| Compound | Case | Theory | Remark | Result |
|---|---|---|---|---|
| slab model of the monoclinic HfO2 (-111) surface (P21/c, free-standing, 6 cation layers) | with 2 H2O taken up on each face, doped with 1 Si for Hf per 44 Å² cell, dopants in the middle layers | LDA on r2SCAN+rVV10 geometries | not checked against measurements | dissolution energy of SiO2 (α-cristobalite) with formation of monoclinic HfO2 1.759 eV per Si |
| unsupported 6-cation-layer Hf0.5Zr0.5O2 (001) slab cleaved from the antipolar Pbca phase | indexed on a 10.0 × 5.2 × 5.1 Å cell, Hf and Zr in alternate planes, bare, doped with 1 Si for Hf per 53 Å² cell, dopants in the outermost cation layer | LDA on r2SCAN+rVV10 geometries | not checked against measurements | dissolution energy of SiO2 (α-cristobalite) with formation of monoclinic HfO2 -0.495 eV per Si; change in vacuum-level discontinuity on dopant incorporation (surface near the dopants minus remote surface) 0.16 eV |